First-principles data

compound  symmetry  case  measured  theory  remark  γ_surf [J m-2]
CaAgCoAs2 (100) surface  I-4m2, #119  4.1 Å thick  -  SevenNet-l3i5 (machine-learned potential)  -  0.51
WMoSi4 (010) surface  Cmmm, #65  11.7 Å thick  -  DFT (PBEsol)  -  2.72
titanium(IV) oxide (001) surface  Pnma, #62  9.1 Å thick  TiO2 (rutile, P42/mnm): mean surface energy 2.2 J/m² (anhydrous surface)  DFT (PBE)  -  0.73
CuPt-ordered In2PAs (11-20) surface  -  4.2 Å thick  -  DFT (PBEsol)  -  0.50
CoTi (110) surface  Pm-3m, #221  8.3 Å thick  -  DFT (PBEsol)  doubtful  1.94
BaSi  Cmcm  (001) surface, 10.2 Å film  -  DFT-LDA  -  0.79
TlTaS3 (010) surface  Pnma, #62  5.2 Å thick  -  r2SCAN meta-GGA  -  0.40
InAlO3  R3m  (11-20) surface, 6.6 Å film  -  MACE-MPA-0 (machine-learned potential)  -  1.10
tantalum monoboride (001) surface  Fm-3m, #225  13.8 Å thick  -  DFT (PBE)  -  2.15
CoNiSi4 (100) surface  C2/m, #12  18.5 Å thick  -  MACE-MPA-0 (machine-learned potential)  -  1.34
Pd2AgSn2 (11-20) surface  P3m1, #156  8.9 Å thick  -  r2SCAN meta-GGA  doubtful: it includes the strain energy of another functional's geometry  0.89
zincblende indium monoantimonide (110) surface  F-43m, #216  9.2 Å thick  -  DFT (PBEsol)  -  0.43
AuInTe2 (11-20) surface  R3m, #160  9.3 Å thick  -  DFT (PBE)  -  0.13
YAlInN3 (11-20) surface  P3m1, #156  4.8 Å thick  -  DFT (PBE)  doubtful: it includes the strain energy of another functional's geometry  1.95
PtNiSi2  Pmc21  (010) surface, 17.6 Å film  -  DFT (PBE)  -  1.97
NaAgCl2 (110) surface  P4/mmm, #123  5.5 Å thick  -  PET-OMAD-S (machine-learned potential)  -  0.15